Simulation summary

Mo2Nb2CN3 (P3m1, trigonal) was studied in DFT-PBEsol, where its electronic density of states near the Fermi level (within about 0.4 eV) equals 0.281 states/eV per atom.
Within DFT-r2SCAN, CdSnSb2 (R3m) is found to have an electronic density of states near the Fermi level (within about 0.4 eV) of 0.194 states/eV per atom.